Computed values

Task: estimate the r2SCAN result for NbNd₃O₇ (space group Cmc2₁, orthorhombic) (temperature: 300).
Answer: lattice thermal conductivity in its best direction at 300 K by the Boltzmann equation in r2SCAN 3.01 W/(m K), mean lattice thermal conductivity with one isotope of each element at 300 K by the Boltzmann equation in r2SCAN 2.32 W/(m K), share of the heat-carrying phonons' scattering that is by four-phonon collisions at 300 K by the Boltzmann equation in r2SCAN 14 % and free path beyond which half of the heat is carried at 300 K by the Boltzmann equation in r2SCAN 12.3 nm

Q: What does r2SCAN give for chalcopyrite CuGaS₂ (temperature: 300)?
A: The lattice thermal conductivity in its best direction at 300 K by the Boltzmann equation in r2SCAN is 12.00 W/(m K), the mean lattice thermal conductivity with one isotope of each element at 300 K by the Boltzmann equation in r2SCAN is 11.14 W/(m K), the share of the heat-carrying phonons' scattering that is by four-phonon collisions at 300 K by the Boltzmann equation in r2SCAN is 13 % and the free path beyond which half of the heat is carried at 300 K by the Boltzmann equation in r2SCAN is 218.3 nm.

Task: estimate the r2SCAN result for F₂OSSm₂ (space group P6₃/m, hexagonal) (temperature: 300).
Answer: lattice thermal conductivity in its best direction at 300 K by the Boltzmann equation in r2SCAN 6.90 W/(m K), mean lattice thermal conductivity with one isotope of each element at 300 K by the Boltzmann equation in r2SCAN 3.92 W/(m K), share of the heat-carrying phonons' scattering that is by four-phonon collisions at 300 K by the Boltzmann equation in r2SCAN 3 % and free path beyond which half of the heat is carried at 300 K by the Boltzmann equation in r2SCAN 31.2 nm

Q: What does r2SCAN give for BaBr₅ClSr₂ (space group Pm, monoclinic) (temperature: 300)?
A: The lattice thermal conductivity in its best direction at 300 K by the Boltzmann equation in r2SCAN is 0.62 W/(m K), the lattice thermal conductivity in its worst direction at 300 K by the Boltzmann equation in r2SCAN is 0.54 W/(m K), the ratio of the best direction's lattice thermal conductivity to the worst's at 300 K by the Boltzmann equation in r2SCAN is 1.15, the mean lattice thermal conductivity with one isotope of each element at 300 K by the Boltzmann equation in r2SCAN is 0.57 W/(m K), the mean width of the phonons, as a share of their frequency, in r2SCAN at 300 K is 5.8 % and the share of the lattice thermal conductivity that is tunnelling between modes in r2SCAN at 300 K is 37 %.

Q: What does r²SCAN+rVV10 give for Br₂Hg₃Se₂ (space group I2₁3, cubic) (temperature: 300)?
A: The lattice thermal conductivity in its best direction at 300 K by the Boltzmann equation in r2SCAN is 0.47 W/(m K), the lattice thermal conductivity in its worst direction at 300 K by the Boltzmann equation in r2SCAN is 0.47 W/(m K), the ratio of the best direction's lattice thermal conductivity to the worst's at 300 K by the Boltzmann equation in r2SCAN is 1.00, the mean lattice thermal conductivity with one isotope of each element at 300 K by the Boltzmann equation in r2SCAN is 0.47 W/(m K), the mean width of the phonons, as a share of their frequency, in r2SCAN with dispersion forces at 300 K is 5.7 % and the share of the lattice thermal conductivity that is tunnelling between modes in r2SCAN with dispersion forces at 300 K is 22 %.

Task: estimate the r2SCAN result for Na₂O₆TeTi (space group R3, rhombohedral) (temperature: 300).
Answer: lattice thermal conductivity in its best direction at 300 K by the Boltzmann equation in r2SCAN 7.48 W/(m K), lattice thermal conductivity in r2SCAN at 300 K in the worst direction 2.74 W/(m K), ratio of the lattice thermal conductivity in r2SCAN at 300 K in the best direction to that in the worst 2.7, mean lattice thermal conductivity with one isotope of each element at 300 K by the Boltzmann equation in r2SCAN 5.94 W/(m K), mean width of the phonons, as a share of their frequency, in r2SCAN at 300 K 1.8 % and share of the lattice thermal conductivity that is tunnelling between modes at 300 K by the Boltzmann equation in r2SCAN 4 %

Q: What does r2SCAN give for CHo₂N₂O₂ (space group P3̄m1, trigonal)?
A: The lattice thermal conductivity in its best direction at 300 K by the Boltzmann equation in r2SCAN is 10.68 W/(m K), the free path beyond which half of the heat is carried at 300 K by the Boltzmann equation in r2SCAN is 28.4 nm, the mean lattice thermal conductivity with one isotope of each element at 300 K by the Boltzmann equation in r2SCAN is 9.03 W/(m K) and the share of the heat-carrying phonons' scattering that is by four-phonon collisions at 300 K by the Boltzmann equation in r2SCAN is 13 %.

Task: estimate the r²SCAN+rVV10 result for As₂Ba₂Cd (space group Ibam, orthorhombic) (temperature: 300).
Answer: lattice thermal conductivity in its best direction at 300 K by the Boltzmann equation in r2SCAN 1.46 W/(m K), lattice thermal conductivity in its worst direction at 300 K by the Boltzmann equation in r2SCAN 0.90 W/(m K), ratio of the best direction's lattice thermal conductivity to the worst's at 300 K by the Boltzmann equation in r2SCAN 1.62, mean lattice thermal conductivity with one isotope of each element at 300 K by the Boltzmann equation in r2SCAN 1.16 W/(m K), mean width of the phonons, as a share of their frequency, in r2SCAN with dispersion forces at 300 K 3.3 % and share of the lattice thermal conductivity that is tunnelling between modes in r2SCAN with dispersion forces at 300 K 12 %